Task: estimate the r²SCAN+rVV10 result for Ba₂PAt (R3̄m).
Answer: average volume per atom 41 Å^3/atom

Task: estimate the r²SCAN+rVV10 result for C₂₄H₂₀Cl₂CuN₄O₄ (P1̄).
Answer: average volume per atom 10 Å^3/atom

Task: estimate the r2SCAN result for HfZrRu (I4mm).
Answer: average volume per atom 19 Å^3/atom

Task: estimate the r2SCAN result for Ti₂PtN (R3̄m).
Answer: average volume per atom 13 Å^3/atom

Q: What does r2SCAN give for YZnGa (P6̄m2)?
A: The average volume per atom is 20 Å^3/atom.

Task: estimate the r2SCAN result for Sc₂ZrAl₆ (P6/mmm).
Answer: average volume per atom 18 Å^3/atom

Q: What does r2SCAN give for MgZrZnGa (Pmmm)?
A: The average volume per atom is 18 Å^3/atom.

Q: What does r²SCAN+rVV10 give for Rb₃CrPu₂Te₆ (C2/m)?
A: The average volume per atom is 36 Å^3/atom.

Q: What does r2SCAN give for Ag₂Au₆Sb (Cmmm)?
A: The average volume per atom is 19 Å^3/atom.

Q: What does r2SCAN give for LaTaGe₃ (P6₃/mmc)?
A: The average volume per atom is 21 Å^3/atom.

Task: estimate the r2SCAN result for dititanium oxide (Ti₂O) (Pnnm).
Answer: average volume per atom 12 Å^3/atom

Q: What does r²SCAN+rVV10 give for Na₅I₄Br (I4/mmm)?
A: The average volume per atom is 31 Å^3/atom.

Q: What does r²SCAN+rVV10 give for C₁₀H₂₄Br₂GeP₂ (C2/c)?
A: The average volume per atom is 10 Å^3/atom.

Q: What does r2SCAN give for HfTi₃Ru₂ (P4/mmm)?
A: The average volume per atom is 16 Å^3/atom.

Q: What does r²SCAN+rVV10 give for Pb2Zr3S8 (C2/m)?
A: The average volume per atom is 25 Å^3/atom.

Task: estimate the r2SCAN result for Ta2IrB2 (P4/mbm).
Answer: average volume per atom 12 Å^3/atom

Task: estimate the r²SCAN+rVV10 result for C34H30N4O12 (P-1).
Answer: average volume per atom 9 Å^3/atom

Q: What does r2SCAN give for Rh4Zn2GaGe (P4/mmm)?
A: The average volume per atom is 13 Å^3/atom.

Task: estimate the r2SCAN result for Co5CuAl6 (Cmmm).
Answer: average volume per atom 12 Å^3/atom

Q: What does r²SCAN+rVV10 give for SrAlSb2 (C2/c)?
A: The average volume per atom is 32 Å^3/atom.

Task: estimate the r2SCAN result for Hf₂ZrIrCu₂Al₃ (Amm2).
Answer: average volume per atom 17 Å^3/atom

Task: estimate the r2SCAN result for Ni₂ZrSi (P6₃/mmc).
Answer: average volume per atom 14 Å^3/atom

Q: What does r²SCAN+rVV10 give for C₁₁H₁₅N₃O₃S (P1̄)?
A: The average volume per atom is 9 Å^3/atom.

Q: What does r²SCAN+rVV10 give for Ba₂CdBr₆ (P2₁/c)?
A: The average volume per atom is 33 Å^3/atom.

Q: What does r2SCAN give for BaBiAlO₄ (P2₁/m)?
A: The average volume per atom is 18 Å^3/atom.

Q: What does r2SCAN give for ScZr₂Mn₉ (C2)?
A: The average volume per atom is 16 Å^3/atom.

Task: estimate the r²SCAN+rVV10 result for Rb₂Mg₂InBr₇ (I4/mmm).
Answer: average volume per atom 31 Å^3/atom

Q: What does r2SCAN give for KAcHfO₄ (I4mm)?
A: The average volume per atom is 16 Å^3/atom.

Q: What does r2SCAN give for MgRh₂Se₄ (Fd3̄m)?
A: The average volume per atom is 21 Å^3/atom.

Task: estimate the r2SCAN result for Y₃Ag₄Ge₂Si₂ (Immm).
Answer: average volume per atom 20 Å^3/atom

Task: estimate the r2SCAN result for Sr₂Pd₃Zn₅ (Ibam).
Answer: average volume per atom 20 Å^3/atom

Q: What does r2SCAN give for Ba2Au3ZnIn4 (P-4m2)?
A: The average volume per atom is 26 Å^3/atom.